Compound, System, Functional, Remark, Result
a free-standing (110) film of 10 cation layers cut from zinc blende (F-43m) ZnO, "indexed on a 4.5 × 4.5 × 4.5 Å cell, 2×2 cell, with 3 HF taken up on each face per 58 Å² cell", r2SCAN+rVV10, not checked against measurements, mean surface M–(μ_2-F) bond distance 2.08 angstrom; ⟨q_Bader⟩ of surface F_2c -0.78 e; mean surface M–(μ_3-F) bond distance 2.14 angstrom; ⟨q_Bader⟩ of surface F_3c -0.79 e; mean surface M–(μ_3-O) bond distance 1.93 angstrom; ⟨q_Bader⟩ of surface O_3c -1.23 e
amorphous InGaZnO4 (cooled at 3 K/ps), "In atom (bonded to 6 O at 2.07 to 2.30 Å), defect-free, quenched sample 6", r2SCAN with semicore states, "such values missed their lab check, which had only other elements; a learned potential made the glass", ¹¹⁵In NQCC (C_Q) 263 MHz